Simulation summary

According to optB88-vdW//rev-vdW-DF2, the reaction SiH4* + F* → SiH3* + HF* on Mo(110) precovered with 7.1 F per nm² (1.12 nm² cell) (remark: the same calculation in rev-vdW-DF2 missed its lab check on clean surfaces' barriers; the layer rearranges into a higher form than its reference, and a lower one may exist; an adsorbed state may be short-lived; only an estimate, as no saddle converged) has a reverse activation barrier from the separately adsorbed products of 0.50 eV.